- gas-phase abstraction Rh(EtCp)(chd) + CH3 → Rh(cyclo[C(CH2CH2)CHCHCHCH])(chd) + CH4, chd: 1,3-cyclohexadiene: ωB97X-D3(BJ) Hirshfeld charge on the Rh in the first product 0.33 e, C-H distance (new bond in the second product) 1.10 Å, C-H Mayer bond order (new bond in the second product) 1.00, Hirshfeld charge on the C in the second product -0.17 e